First-principles data

Compound & Space group & Theory & Remark & Calculated bandgap [eV] \\
\hline
NiPd$_2$F$_9$ & P321 & HSE06 & - & 0.72 \\
AuSb2As & R-3m & HSE06 & - & 0.00 \\
Pr2Zr2O5Se2 & I4/mmm & HSE06 & 4f levels left out & 2.79 \\
InW3O9 & P6mm & HSE06 & - & 0.00 \\
Ba$_3$BeON$_2$ & P4/mmm & HSE06 & - & 1.47 \\
KSbF$_5$ & Cm & HSE06 & - & 4.71 \\
Ca$_2$NbMoO$_6$ & P2$_1$/c & HSE06 & - & 1.84 \\
Sr2Pb2HoCu3O8 & P4/mmm & r²SCAN+U & 4f levels left out & 1.07 \\